Task: estimate the PBEsol result for fergusonite lutetium tantalate (C2/c, monoclinic).
Answer: energy relative to the Pc structure -27.74 meV/atom

Task: estimate the MACE-MPA-0 (machine-learned potential) result for TaWIr2 (P4/mmm, tetragonal).
Answer: bulk modulus 317 GPa

Task: estimate the rVV10 result for Hf2Ti2CN3 (R3m, rhombohedral).
Answer: theoretical band gap 0.00 eV

Task: estimate the PBE result for Ba2TaTiO6 (Fm-3m, cubic) (remark: doubtful: it includes the strain energy of another functional's geometry).
Answer: energy of formation -3.12 eV per atom